First-principles data

ordered Ge0.5Si0.5O2 (Cmmm, #65), (010) surface plane, film 15.3 angstroms in thickness by r2SCAN+D3(BJ) => IP 8.0 eV
Al2In3GaSe6, sheet by PBE0@PBE (remark: doubtful) => IP 6.7 eV
Al2NP (P3m1, #156), (11-20) surface plane, film 8.7 angstroms in thickness by PBE => IP 5.1 eV
cubic aluminium phosphide, (110) surface plane, film 11.6 angstroms in thickness by HSE06 => IP 6.2 eV
ordered Mg0.25Zn0.75S0.5Se0.5 (P3m1, #156), (11-20) surface plane, film 4.0 angstroms in thickness by PW91 => IP 6.2 eV
Ag2CO3 (silver(I) carbonate) (P2_1/m, #11), (001) surface plane, film 9.8 angstroms in thickness by PBEsol => IP 6.2 eV
ordered MgS0.5Se0.5 (R3m, #160), (11-20) surface plane, film 8.3 angstroms in thickness by PBE => IP 6.2 eV
1T-tin(IV) selenide (P-3m1, #164), two-dimensional (2D) nanosheet, 2L by MS2 => IP 6.1 eV